DFT results

Crystal	System	Theory	Remark	Result
Ga vacancy near the interface of coherently strained Al$_{0.5}$Ga$_{0.5}$N on GaN(0001)	1.0 Å into the Al0.5Ga0.5N from interface 2, the N face, (000-1), of GaN against Al0.5Ga0.5N, at a site bonded to 4 N	HSE06	one site in one model; this method missed its lab check	E$_{T}$,vert(-1→-2) − E$_{V}$(GaN) 2.32 eV; structural relaxation energy after vertical charging, q = -1 to q = -2 0.60 eV; E$_{T}$,vert(-2→-1) − E$_{V}$(GaN) 1.20 eV; structural relaxation energy after vertical charging, q = -2 to q = -1 0.52 eV; mass-weighted displacement ΔQ between charge states -1 and -2 1.6 amu^½ Å
an O vacancy near the interface of HfO2 on GaN(0001)	3.9 Å into the amorphous HfO2 from interface 2, the N face, (000-1), of GaN against HfO2, at a site bonded to 4 Hf	HSE06	one site in one model; one charge is only metastable; the defect moves or rebonds away from this site; a lower structure may be missing; this method missed its lab check; includes rebonding	E$_{T}$,vert(+1→+2) − E$_{V}$(GaN) 1.26 eV; mass-weighted displacement ΔQ between charge states +2 and +1 12.2 amu^½ Å